Calculated properties

MACE-MPA-0 (machine-learned potential) gives Mg2GeSiN4 (space group Pc) (+4.5% shear strain between [100] and [010]) a strain energy per atom of 5.601 meV per atom and a shearing stress of 3.448 GPa.
CHGNet 0.3.0 (machine-learned potential) gives sphalerite (zinc sulfide) (+0.5% biaxial strain in the (001) plane) a strain energy per atom of 0.139 meV per atom and an average in-plane normal stress (+ tensile, − compressive) of 0.287 GPa.
PBEsol predicts that a 2D slab of B2PN (+3% biaxial strain in its plane) has a strain energy per atom of 44.91 meV per atom and an average in-plane stress σ2D (+ tensile, − compressive) of 6.346 N/m.
PBEsol predicts that ordered Hf0.25Ti0.75O2 (space group C222, #21) (+1.5% biaxial strain in the (010) plane) has a strain energy per atom of 4.580 meV per atom and an average in-plane normal stress (+ tensile, − compressive) of 4.255 GPa.
SevenNet-0 (machine-learned potential) predicts that PbGe7 (space group P3m1, #156) (+1% uniaxial strain along [0001]) has a strain energy per atom of 0.246 meV per atom and a tension-positive uniaxial stress of 0.277 GPa.
SevenNet-0 (machine-learned potential) predicts that Mg6Zn2Te7Se (space group Imm2) (-2.25% biaxial strain in the (001) plane, other dimensions held) has a strain energy per atom of 6.236 meV per atom and an average in-plane normal stress (+ tensile, − compressive) of -2.689 GPa.
SevenNet-0 (machine-learned potential) gives In3Sn2 (space group Fmmm, #69) (+0.8% biaxial strain in the (001) plane) (remark: doubtful: it relaxed to a cell whose proportions differ from the given one's by over 8%) a strain energy per atom of 0.166 meV per atom and an average in-plane normal stress (+ tensile, − compressive) of 0.128 GPa.
GFN1-xTB (tight binding) gives 2H-silicon carbide (-1.2% uniaxial strain along [1-100]) a strain energy per atom of 1.810 meV per atom and a tension-positive uniaxial stress of -4.269 GPa.
rVV10 gives ordered W0.25Mo0.75O3 (space group Pm, #6) (+2.4% biaxial strain in the (001) plane) a strain energy per atom of 9.916 meV per atom and an average in-plane normal stress (+ tensile, − compressive) of 4.870 GPa.
PBE predicts that Zr3Mo3Bi2 (space group R32, #155) (-1% biaxial strain in the (0001) plane) has a strain energy per atom of 2.268 meV per atom and an average in-plane normal stress (+ tensile, − compressive) of -1.859 GPa.
r²SCAN predicts that KIn2CP (space group P4mm) (-1.5% biaxial strain in the (110) plane) has a strain energy per atom of 3.375 meV per atom and an average in-plane normal stress (+ tensile, − compressive) of -1.345 GPa.
r²SCAN gives α-quartz SiO2 (space group P3221) (-1% biaxial strain in the (0001) plane) a strain energy per atom of 1.092 meV per atom and an average in-plane normal stress (+ tensile, − compressive) of -0.954 GPa.
LDA gives a 2D slab of Bi2Te2Se (-0.8% biaxial strain in its plane) a strain energy per atom of 1.260 meV per atom and an average in-plane stress σ2D (+ tensile, − compressive) of -0.669 N/m.
CHGNet 0.3.0 (machine-learned potential) predicts that CoNi3Si8 (space group Cmmm) (+2% uniaxial strain along [001], other dimensions held) has a strain energy per atom of 2.251 meV per atom and a tension-positive uniaxial stress of 2.690 GPa.
PBE gives In4P3N (space group P-43m, #215) (+1.6% biaxial strain in the (001) plane) a strain energy per atom of 3.228 meV per atom and an average in-plane normal stress (+ tensile, − compressive) of 1.411 GPa.
PBEsol gives ordered Sc0.25Ga0.25Al0.5N (space group Pm, #6) (+2.25% uniaxial strain along [010], other dimensions held) a strain energy per atom of 5.404 meV per atom and a tension-positive uniaxial stress of 6.722 GPa.
rigid-ion Morse (force field) predicts that ordered Sn0.25Si0.75O2 (space group C2/m, #12) (+1% biaxial strain in the (010) plane) has a strain energy per atom of 2.471 meV per atom and an average in-plane normal stress (+ tensile, − compressive) of 4.233 GPa.
PET-MAD-S 1.6 (machine-learned potential) predicts that La3Ni4Si4 (space group Immm, #71) (+0.5% biaxial strain in the (001) plane) has a strain energy per atom of 0.406 meV per atom and an average in-plane normal stress (+ tensile, − compressive) of 0.692 GPa.
rigid-ion Morse (force field) predicts that GeSi3O8 (space group P321) (+1% biaxial strain in the (0001) plane) has a strain energy per atom of 1.709 meV per atom and an average in-plane normal stress (+ tensile, − compressive) of 1.465 GPa.
PET-OMAD-S (machine-learned potential) predicts that NaYBi6 (space group P4/mmm) (-3% biaxial strain in the (001) plane, other dimensions held) has a strain energy per atom of 18.71 meV per atom and an average in-plane normal stress (+ tensile, − compressive) of -3.692 GPa.
PBEsol gives YInN2 (space group C2/m, #12) (-2% uniaxial strain along [100]) a strain energy per atom of 4.761 meV per atom and a tension-positive uniaxial stress of -5.553 GPa.
r²SCAN+D3(BJ) predicts that NbTi3Si2Ge2 (space group Pm) (+3% biaxial strain in the (001) plane, other dimensions held) (remark: doubtful: it includes the strain energy of another functional's geometry) has a strain energy per atom of 46.75 meV per atom.
vdW-DF-cx gives Rb2Ni3S4 (space group Fmmm, #69) (-2.25% uniaxial strain along [010]) a strain energy per atom of 2.241 meV per atom and a tension-positive uniaxial stress of -1.558 GPa.
AM05 predicts that ordered Hf0.25Zr0.75O2 (space group P-4m2, #115) (+0.75% biaxial strain in the (100) plane) has a strain energy per atom of 1.097 meV per atom and an average in-plane normal stress (+ tensile, − compressive) of 2.084 GPa.
PET-MAD-S 1.6 (machine-learned potential) gives spinel cadmium gallate (space group Fd-3m, #227) (-2% uniaxial strain along [110]) a strain energy per atom of 2.384 meV per atom and a tension-positive uniaxial stress of -3.276 GPa.
PBE predicts that GeSi2 (space group P3m1, #156) (-3% uniaxial strain along [0001], other dimensions held) has a strain energy per atom of 10.91 meV per atom and a tension-positive uniaxial stress of -5.460 GPa.
PBEsol predicts that a sheet of ZrSnS2Se2 (-2% uniaxial strain along a shortest lattice vector) (remark: doubtful) has a strain energy per atom of 3.724 meV per atom.
MEAM (force field) predicts that FeCoMnNi (space group Pmmm) (-2% uniaxial strain along [100]) has a strain energy per atom of 1.746 meV per atom and a tension-positive uniaxial stress of -2.349 GPa.
MACE-MPA-0+D3(BJ) (machine-learned potential) predicts that In2Ga2AlSb5 (space group R3m) (-0.75% biaxial strain in the (0001) plane) has a strain energy per atom of 1.099 meV per atom and an average in-plane normal stress (+ tensile, − compressive) of -0.765 GPa.
PBE gives ordered Ni2In1.5Al1.5 (space group P2/m, #10) (-2.4% uniaxial strain along [100]) (remark: doubtful) a strain energy per atom of 5.675 meV per atom.
MACE-MPA-0 (machine-learned potential) predicts that Si2CO6 (space group C2, #5) (+2.4% uniaxial strain along [010], other dimensions held) has a strain energy per atom of 3.278 meV per atom and a tension-positive uniaxial stress of 4.041 GPa.
PBEsol gives KInP2S7 (space group C2, #5) (-1.5% biaxial strain in the (010) plane) a strain energy per atom of 1.753 meV per atom and an average in-plane normal stress (+ tensile, − compressive) of -0.698 GPa.